## triclinic SnPd$_{8}$As$_{2}$ [P$\bar{1}$, no. 2]
BEEF-vdW results
remark: doubtful: it includes the strain energy of another functional's geometry
formation energy: -0.4 eV per atom

## monoclinic ordered Al$_{0.5}$Ga$_{0.5}$P$_{0.5}$Sb$_{0.5}$ [Pm, no. 6]
PBEsol+D3(BJ) results
formation energy: -0.2 eV per atom

## orthorhombic V$_{3}$BC [Cmcm, no. 63]
PBEsol results
formation energy: -0.7 eV per atom

## La2Rh2In3 [C2/m]
N12 results
remark: doubtful: it includes the strain energy of another functional's geometry
formation energy: -0.7 eV per atom